Calculations on double perovskite Ba2MgMoO6 with a calculation of effective masses (r2SCAN on HSE06's structure, without spin-orbit coupling) yield a mean hole effective mass mh* of 2.27 m0, a DOS effective mass of electrons mde of 2.74 m0, a smallest principal value of the conduction-band effective mass tensor of 1.19 m0, an electron effective mass in the heaviest direction of 1.19 m0, a CB to CB+1 separation ΔE at the CBM k-point of 1.03 eV and a DOS effective mass md* for holes of 7.62 m0.

With r2SCAN meta-GGA, we obtain for SrNdON [P4/mmm, no. 123] (temperature: 600, doping: 20) a conductivity effective mass at an electron concentration of 10²⁰ cm⁻³ and 600 K of 0.32 m0, an n-type Nv*K* at 600 K and a carrier density of 10²⁰ cm⁻³ of 2.8, an n-type PF_max (best axis, 600 K, τ = 10 fs) of 25.0 μW/(cm K²), a p-type conductivity mass at 600 K and a doping level of 10²⁰ cm⁻³ of 0.43 m0, a complexity factor Nv*K* at a hole doping level of 10²⁰ cm⁻³ and T = 600 K of 3.4 and a doping-optimized p-type power factor along the most favorable axis at 600 K for a 10 fs scattering time of 49.1 μW/(cm K²).

With r2SCAN+rVV10, we obtain for HgTaS2 [R-3m, no. 166] a density of 8.64 g cm⁻³, an energy relative to competing phases of 54 meV per atom, a cohesive energy Ec of 4.68 eV per atom and a DOS at EF of 0.41 per eV per atom.

Calculations on YIn6P7S28 [I-4, no. 82] with r2SCAN meta-GGA yield an atomic volume of 25.3 Å3/atom.

With rev-vdW-DF2, we obtain for NF3 [P6_3mc, no. 186] a magnetic moment of 0.00 μB per atom.

Calculations on K2TiOF4 [P4mm] with r2SCAN+rVV10 yield a magnetic moment of 0.00 μB per atom.

With r2SCAN meta-GGA, we obtain for TeSe2 [C2, no. 5] a ΔEf of -0.01 eV per atom.

With HSE06 hybrid DFT, we obtain for NbO2I [Ama2, no. 40] a calculated direct band gap of 1.94 eV.

Calculations on α-SnS [Pnma] with G0W0@r2SCAN yield a minimum direct G0W0 band gap (r2SCAN starting point) of 1.48 eV and an offset of the smallest direct gap above the band gap in G0W0 starting from r2SCAN of 0.21 eV. In experiments on SnS (Pnma), the smallest direct gap is 1.3 eV (orthorhombic, bulk).

Calculations on ZnIn2GeO6 [R3, no. 146] with r2SCAN meta-GGA yield a magnetic moment of 0.00 μB per atom.

With GGA-PBEsol, we obtain for BaPtSn3 [I4mm, no. 107] a PBEsol orientation-averaged coefficient of linear thermal expansion α at 300 K in the full quasiharmonic approximation of 13.5 10⁻⁶/K and a fraction of the positive thermal expansion canceled by negative-Grüneisen modes at 300 K (PBEsol) of 0.0 %.

Calculations on Y2(CO3)2(SO4) [Fdd2, no. 43] with G0W0 with spin-orbit coupling yield a calculated band gap of 8.70 eV.